Computed values

Task: estimate the ωB97M-V//ωB97X-D3(BJ) result for the gas-phase electron-impact dissociative ionization Hf(NCO)3 + e⁻ → NCO⁺ + Hf(NCO)2 + 2e⁻ (remark: not checked against measurements).
Answer: thermochemical onset at 0 K 16.86 eV

Task: estimate the RPBE-D3//r²SCAN+rVV10 result for Mo(NtBu)2(NMe2)2 adsorbed on 4H-SiC(0001), with one OH on each top Si atom (coverage 0.56 per nm², intact) (remark: not checked against measurements; an idealized termination).
Answer: adsorbate binding energy Eb (more negative = stronger binding) -0.78 eV

Q: What does transition-state theory on HSE06-D3(BJ)//r²SCAN+rVV10 give for the reaction GeCl4 → GeCl3* + Cl* on amorphous Al2O3 with 7.2 OH per nm² (1.11 nm² cell, gas at 10 Pa) (remark: r2SCAN+rVV10 missed its lab check on sticking probabilities; a lower path may exist; a product has no bond to the surface, and might desorb; includes a surface proton's move; one patch of a glass that a learned potential made; the product can fall back, so it assumes a further step that takes 1 s; the saddle may be that of another motion; the slab has a lower form; with estimated vibrations)?
A: The lg(r_net / s⁻¹) per site, competing pathways excluded, T = 150 °C is -0.2, the lg(r_net / s⁻¹) per site, competing pathways excluded, T = 250 °C is -2.4, the lg(r_net / s⁻¹) per site, competing pathways excluded, T = 350 °C is -4.2 and the lg(r_net / s⁻¹) per site, competing pathways excluded, T = 450 °C is -5.5.

Q: What does transition-state theory on RPBE//r²SCAN+rVV10 give for the etch step (*O)2SiF2 + HF(g) + H2O(g) → (*O)SiF3 + *OH + H2O(g) (HF breaking the Si-O back bond, with H2O as the proton's relay) on OH-covered amorphous SiO2 (4.1 nm⁻²) (Si site, starting bonds (Å): F 1.58, F 1.58, O 1.59, O 1.61, cell 1.45 nm²) (remark: r2SCAN+rVV10 missed its lab check on barriers; one patch of a glass that a learned potential made; one site of one small amorphous model; the products lie above the transition state; the reference surface relaxed to a lower form; the surface is metastable, as it has a lower form)?
A: The log10 of the first-order rate constant in s⁻¹ for reaction of the adsorbed reactant at 25 °C is -5.9, the log10 of the first-order rate constant in s⁻¹ for reaction of the adsorbed reactant at 250 °C is 1.4 and the log10 of the first-order rate constant in s⁻¹ for reaction of the adsorbed reactant at 600 °C is 5.3.